[rev-vdW-DF2] reaction Ru(tmm)(CO)3* → Ru(CH2C(CH)CH2)(CO)3* + H* on Ru(0001) precovered with 7.5 NH per nm², 1.59 nm² cell, tmm: trimethylenemethane (remark: this method missed its lab check on clean surfaces' barriers): activation barrier from the adsorbed reactant = 0.42 eV, energy of the transition state relative to the gas-phase reactant = -2.23 eV, energy of the transition state less that on the clean surface, both relative to the gas = 0.80 eV
[r²SCAN+rVV10] a-Si₂N₂O (1.7 NH₂ nm⁻², 3.4 OH nm⁻², 3.4 NH nm⁻²), etch step (*NH)2(*O)Si(OH) + HF(g) → (*NH)(*O)SiF(OH) + *NH2 (HF breaking the Si-N back bond, with a neighbouring group of the surface as the proton's relay), at the Si atom initially bonded to two O (1.62, 1.66 Å) and two N (1.70, 1.73 Å), 1.70 Å bond cleaved, 1.18 nm² surface cell (remark: one patch of a glass that a learned potential made; one site of one small amorphous model; the surface is metastable, as it has a lower form): highest occupied level of the slab (before the step, relative to vacuum) = -5.58 eV, lowest unoccupied level of the slab (before the step, relative to vacuum) = -1.14 eV